Computed values

Formula, Space group, Method, Result
BaCrF₅, C2/c, r2SCAN+rVV10, D_calc 4.70 g/cc; crystal binding energy relative to isolated atoms 5.12 eV per atom
CsCuSe, Cmcm, r2SCAN, D_calc 4.39 g/cc; energy relative to the most stable decomposition products 65 meV/atom
Cs₂NaSbBr₆, Fm3̄m, r2SCAN+rVV10, D_calc 4.16 g/cc; energy relative to the most stable decomposition products 14 meV/atom; crystal binding energy relative to isolated atoms 2.93 eV per atom
MgCr₅SeS₇, R3m, r2SCAN, D_calc 3.68 g/cc; crystal binding energy relative to isolated atoms 4.11 eV per atom; DOS(E_F) 0.314 per eV per atom
NaRuO3, Pnma, r2SCAN+rVV10, D_calc 5.43 g/cc; energy relative to the most stable decomposition products 7 meV/atom; crystal binding energy relative to isolated atoms 4.69 eV per atom
Li₂SrPbO₄, I4̄2m, r2SCAN, D_calc 5.87 g/cc; energy relative to the most stable decomposition products 26 meV/atom; crystal binding energy relative to isolated atoms 4.32 eV per atom
PbSnF6, R-3, optB86b-vdW, D_calc 6.70 g/cc; energy relative to the most stable decomposition products -41 meV/atom
K₂PdBi₂, Cmcm, PBE, D_calc 5.62 g/cc; energy relative to the most stable decomposition products -36 meV/atom; crystal binding energy relative to isolated atoms 2.49 eV per atom